Simulation summary

AuGeAs (C2) / r²SCAN+rVV10 / computed band gap 0.28 eV
Ru2VGa (Fm-3m) / isotropic Eliashberg theory in r²SCAN / superconducting temperature by isotropic Eliashberg theory in r2SCAN, with any correction for spin-orbit coupling 0.0 K
Chevrel phase LiMo6Se8 (R-3), (11-20) surface plane / r²SCAN / work function 5.31 eV
Ga3BN4 (Cm) / HSE06 / computed band gap 3.67 eV